{"compound": "TiAl3", "space_group": "I4/mmm", "system": "Au migration by the vacancy mechanism, on Al's site, paired with a vacancy of Al, rich limits set by the pure elements or spontaneous vacancies, ignoring other compounds", "method": "r²SCAN", "remark": "this method missed its lab check; diffusion in real samples may be far faster", "Q with thermal equilibrium vacancies (Ti-rich limit) [eV]": 3.01, "Q with thermal equilibrium vacancies (Al-rich limit) [eV]": 3.59}
{"compound": "amorphous InGaZnO_x (In/Ga/Zn molar ratio 2/1/1)", "system": "O atom (bonded to 3 In and 1 Ga at 1.92 to 2.27 Å), defect-free, quenched sample 5", "method": "LAK on r2SCAN geometries", "remark": "such values missed their lab check; a learned potential made the glass", "¹⁷O quadrupolar coupling constant C_Q [MHz]": 3.59}
{"compound": "gas-phase dissociative electron attachment e⁻ + IrCp(CO)(PMe3) → IrCp(CO)⁻ + PMe3", "method": "B2GP-PLYP-D3(BJ)//ωB97X-D3(BJ)", "remark": "not checked against measurements", "thermodynamic threshold energy at 0 K [eV]": 1.72}
{"compound": "Si(111) with one H bonded to every outermost Si atom", "system": "etch step (*Si)SiCl3 + H(g) → *Si• + SiHCl3(g) (H• breaking the last Si-Si back bond), 1.15 nm² cell", "method": "RPBE//r2SCAN+rVV10", "remark": "not checked against measurements", "net reaction energy including product desorption, relative to the separated reactants [eV]": -1.58, "ΔE from separated reactants to adsorbed products, prior to desorption [eV]": -1.40, "desorption energy (E_des) of the gas-phase product [eV]": -0.18}
{"compound": "NiSi2(111) slab with one S atom substituted at the Ni site 0.7 Å below its Si-terminated surface", "system": "S relaxes off the site", "method": "RPBE on rescaled rev-vdW-DF2 geometries", "remark": "the same calculation in rev-vdW-DF2 missed its lab check on pure metals", "energy of substituting sulfur from gaseous H2S less H2 for nickel, with the removed atom going to ferromagnetic solid nickel [eV]": 1.20, "ΔE_seg (this site minus the equivalent site at 3.8 Å depth) [eV]": -2.97}
{"compound": "silicon carbide (SiC)", "space_group": "P6_3mc", "system": "I2 stacking fault on (0001)", "method": "r²SCAN", "normal displacement across the fault (positive for expansion) [Å]": -0.016, "change in electron potential energy across the fault in the direction of the cation face [eV]": -0.254}
{"compound": "gaseous CuC8H17N2 in the saturated vapor over solid Cu2(iPr-amd)2", "system": "molecular crystal, space group C2/c, 4 formula units per primitive cell", "method": "r2SCAN+rVV10//rev-vdW-DF2", "remark": "the same calculation in rev-vdW-DF2 missed its lab check on differences between like compounds; melting and decomposition are ignored; a very soft mode may overstate the entropy and pressure", "mole fraction x at the 1 Torr vapor-pressure temperature": 9.2e-18}
{"compound": "gaseous RhCp(CO)(NCMe)", "system": "name: (acetonitrile)(carbonyl)(cyclopentadienyl)rhodium", "method": "ωB97X-D3(BJ)", "Rh Hirshfeld charge [e]": 0.19, "Hirshfeld charge on the Cp ligand [e]": -0.18, "q_Hirshfeld(CO) [e]": -0.15, "Hirshfeld charge on the acetonitrile ligand [e]": 0.13}